Simulation summary

alpha-WB (space group I41/amd)
functional: r2SCAN + spin-orbit coupling
remark: not checked against measurements
λ$_{ep}$: 0.471
λ$_{tr}$ (∥ a): 0.546
transport electron-phonon coupling strength λ$_{tr}$ for current along c: 0.458
logarithmic mean phonon energy, ω$_{log}$: 24.6 meV